First-principles data

1. Ir13AuRh2 in Cm, close pair: r²SCAN+SOC density of states within about 0.4 eV of the Fermi level 0.960 states/eV per atom
2. demicheleite-(Cl) (BiSCl) in Pnma, Sb atom occupying a S lattice site (Sb_S), 12.5% Sb: r²SCAN+D3(BJ) net spin moment of the cell 0.998 μB, largest spin moment on one atom 0.199 μB
3. Au3Ag4Sn2 in C2/m: PET-OMAD-S (machine-learned potential) lowest optical phonon at the zone centre (negative if imaginary) 43.34 cm⁻¹
4. Ca5InSi2 in Fmmm, neutral In vacancy, 32-atom cell: PBEsol density of states within about 0.4 eV of the Fermi level 0.576 states/eV per atom
5. strontium tantalum aluminum oxide Sr3TaAl2O9 in P-3m1, Ge atom occupying an Al lattice site (Ge_Al), 1 in 6: HSE06 density of states within about 0.4 eV of the Fermi level 0.258 states/eV per atom
6. lanthanum iron silicide LaFeSi2 in P2_1/m: PBEsol density of states within about 0.4 eV of the Fermi level 0.578 states/eV per atom
7. hafnium telluride HfTe2 in R-3m, two-dimensional crystal, 3 layers: HSE06+D3(BJ) theoretical band gap 0.00 eV
8. half-Heusler HfPtPb in F-43m: PET-MAD-S 1.6 (machine-learned potential) shear modulus (Hill average) 43.74 GPa, Young's modulus (Hill average) 117.8 GPa, elastic constant C11 177.1 GPa, elastic constant C12 102.9 GPa, elastic constant C44 48.83 GPa, Poisson's ratio (Hill average) 0.346